First-principles data

With r2SCAN with HSE06 band edges, we obtain for the point defect Cr(Zn) in defect chalcopyrite ZnGa2S4 a double donor level (2+/+) above Ev of 0.40 eV, a double donor level (2+/+) below Ec of 3.15 eV, a donor level (+/0) above Ev of 1.29 eV, a donor level (+/0) below Ec of 2.25 eV, an acceptor level (0/−) above Ev of 2.57 eV and an acceptor level (0/−) below Ec of 0.97 eV.

Calculations on the neutral point defect v(Pm) in Ge4 Ni3 Os1 Pm2 [P-4m2] (Pm-rich growth conditions) with r2SCAN yield an unrelaxed E_form of 4.58 eV and a ΔM_tot (excluding 4f moments) of 0.0 μB.

With r2SCAN with HSE06 band edges, we obtain for the point defect v(Mg) in low-pressure Mg3BN3 (defect at 4f (1/3, 2/3, 0.12), optimal synthesis conditions for its formation) a formation energy for EF in the middle of the band gap of 3.66 eV.

With r2SCAN, we obtain for a Ba6 Cl2 O12 Pt1 Ru2(01-11) slab [P-3m1] (O termination above Ba and BaO2Cl) an occupied surface-state energy referenced to the valence band top of 0.26 eV and a direction-averaged surface stress (tensile positive) of 1.0 N/m.